Formula, Symmetry, Case, Functional, Result
tetragonal Sr2OTe, P4/nmm, -, derived from diffusion Monte Carlo on cohesion (with LDA's fixed nodes) and from the RPA on formation and cohesion (on r2SCAN's orbitals), shortfall of the RPA's cohesive energy 0.19 eV per atom
orthorhombic MgZn2S3, Cmc21, -, r2SCAN+rVV10, net magnetic moment 0.0 μB/atom
cubic Mg4TeS3, Pm-3m, -, derived from diffusion Monte Carlo on cohesion (with LDA's fixed nodes) and from the RPA on formation and cohesion (on r2SCAN's orbitals), shortfall of the RPA's cohesive energy 0.15 eV per atom
cubic Ba2NiUO6(110) slab, Fm-3m, -, r2SCAN+U, surface energy 1.0 J/m2
CdP2, Pna21, (110) surface, r2SCAN+rVV10, surface energy 0.7 J/m2
hexagonal MnPtGa(10-13) slab, -, -, r2SCAN, work function 4.3 eV
monoclinic Na3BO3, P21/c, -, r2SCAN, formation energy -2.1 eV/atom
cubic TiSnF6, Fm-3m, -, r2SCAN, net magnetic moment 0.0 μB/atom